Simulation summary

At the HISS level, Zr4Ni8AlGaSb2 in C2/m (remark: doubtful: it includes the strain energy of another functional's geometry) shows a Zr₂Ni₄GaSb–Zr₂Ni₄AlSb mixing energy (P3̄m1 endmembers as reference) of -0.507 meV per atom.